Computed values

[HSE06] baddeleyite-type HfO₂, (Si_Hf + C_O) complex, charge -1, spin 1/2, on the O site with 4 Hf at a mean 2.20 Å, about C1 symmetry, nucleus: Hf with 6 O at 2.02 to 2.31 Å and 1 C at 2.33 Å, 2.33 Å from the atom with the most spin (remark: this charge is never the stable one; the isotropic part lacks core polarization): ¹⁷⁷Hf Fermi contact hyperfine interaction = 6.78 MHz, axial part (A∥ − A_iso)/2 of the ¹⁷⁷Hf hyperfine tensor = 2.66 MHz